PBEsol predicts that monoclinic ordered Cd₀.₈Zn₀.₂Se₀.₂S₀.₈ [Cm] (+2.4% uniaxial strain along [010]) has an average volume per atom of 24.2 Å3/atom.

PBE gives tetragonal ordered BaZr₀.₅Ti₀.₅O₃ [P4/mmm] an effective mass of electrons of 0.63 m_0.